Computed values

Q: What does r²SCAN give for a neutral vacancy on the zinc sublattice in SrAuZn2Ga (I4mm, #107) (25-atom supercell, referenced to the pure elements)?
A: The formation enthalpy is 0.91 eV.